compound; system; theory; remark; ¹¹⁵In isotropic hyperfine coupling constant [MHz]; ¹¹⁵In hyperfine coupling tensor principal component (smallest in magnitude) [MHz]; principal hyperfine parameter Aii of ¹¹⁵In (second largest in magnitude) [MHz]; largest-magnitude eigenvalue of the In-115 hyperfine matrix [MHz]
InGaZnO₄ (amorphous, low density, 5.53 g/cm³); "In atom (neighbours O at 2.04, 2.17, 2.28, 2.45 and 2.47 Å; nearest metal Zn at 2.80 Å; 2.12 Å from the defect) with the most spin in its sphere at an O vacancy holding one H (charge 0; as H on metal; the missing O was bonded to 1 In and 2 Zn; nearest metals Zn at 1.3 Å, Zn at 2.1 Å, In at 2.1 Å, Ga at 3.1 Å and Zn at 3.7 Å)"; DFT-r2SCAN; "not checked against measurements; a learned potential made the glass; it may ionize in a larger cell; this method's Ga and In couplings were 30 to 70% too small in two measured radicals; the isotropic part lacks core polarization; this form is never the stable one in HSE06"; 3997; 3934; 3940; 4118